C$_{\mathrm{i}}$ in c-In$_2$O$_3$ (q = +4, defect density 1×10²⁰ cm⁻³, without phonon-carrier scattering) was studied in HSE06 (partly with r2SCAN force constants) + T-matrix and Boltzmann transport (remark: the same calculation in r2SCAN missed its lab check on dopants that give free carriers; the defect's scattering is probably a little low), where its lattice thermal conductivity at 300 K with defect scattering from force-constant changes only (defect mass neglected) equals 8.26 W/mK.